DFT results

| crystal | symmetry | case | functional | remark | result | lab value |
|---|---|---|---|---|---|---|
| Eu4SeSTe2 | P4/mmm | 1 + 1 superlattice | PBEsol | - | density 6.993 g/cm³; mean distance to the nearest neighbour 3.031 Å; lattice constant a 4.339 Å; lattice constant c 12.29 Å; mean distance from Se to its 6 nearest neighbours 3.103 Å; mean distance from S to its 6 nearest neighbours 3.036 Å | - |
| BaSrTiRuO6 | P4/mmm | 2 + 2 superlattice | LDA | - | spin polarisation near the Fermi level 0.37 % | - |
| Au3CuSb4 | P2/m | - | PET-OMAD-S (machine-learned potential) | - | formation energy 0.0 eV per atom | - |
| CsKPtC2 | P2/c | 2 + 2 superlattice | PET-OMAD-S (machine-learned potential) | - | bulk modulus 40 GPa | - |
| SnGeSTe | Pmc21 | - | HSE06@PBE | - | calculated band gap 0.6 eV | - |
| CuNiMnIn | P4/nmm | 1 + 1 superlattice | PET-OMat-S (machine-learned potential) | - | shear modulus (Hill average) 31.64 GPa; Young's modulus (Hill average) 87.14 GPa; Poisson's ratio (Hill average) 0.377; longitudinal speed of sound in a polycrystal 4.348 km/s; transverse speed of sound in a polycrystal 1.930 km/s; elastic Debye temperature 267.3 K | - |
| InS | - | two-dimensional crystal | LDA | doubtful: it includes the strain energy of another functional's geometry | formation energy -0.6 eV per atom | - |
| CsK3Cd2Hg2Sb4 | Pm | 1 + 1 superlattice | PBE | - | mean distance from Hg to its 3 nearest neighbours 2.835 Å; mean distance from Cd to its 3 nearest neighbours 2.832 Å | - |
| PdPtNi2Zn4 | Pmmm | 2 + 2 superlattice | PBEsol | - | volume 13 Å³ per atom | - |
| Mg2Cu2SnSb | Pmn21 | 2 + 2 superlattice | r²SCAN | - | formation energy -0.3 eV per atom | - |
| Ge | - | - | SevenNet-0 (machine-learned potential) | - | shear modulus (Hill average) 11.52 GPa; Young's modulus (Hill average) 31.75 GPa; elastic constant C11 61.07 GPa; elastic constant C12 34.16 GPa; elastic constant C44 10.39 GPa | shear modulus 52 GPa (300 K), Young's modulus 131.6 GPa (isotropic aggregate from single-crystal elastic constants), C11 129.2 GPa (single crystal, 293 K, ultrasonic), C12 48.26 GPa, C44 68.3 GPa (single crystal, 300 K) |
| Ir2Au3 | Immm | - | PBE | - | calculated band gap 0.0 eV | - |
| Cd2ZnS3 | P3m1 | - | Stillinger-Weber (force field) | - | volume 23 Å³ per atom | - |
| CdHgSSe | R3m | - | Stillinger-Weber (force field) | - | volume 26 Å³ per atom | - |
| Li3OCl | Pm-3m | - | PBEsol | - | volume 11 Å³ per atom | - |
| BaSrPt2P2 | P-3m1 | - | SCAN | - | density of states within about 0.4 eV of the Fermi level 0.470 states/eV per atom | - |